Compound & Symmetry & Theory & Remark & Highest zone-center phonon [cm⁻¹] \\
\hline
Ga5N2As3 & I-4m2, tetragonal & PET-OMat-S (machine-learned potential) & without LO-TO splitting & 454 \\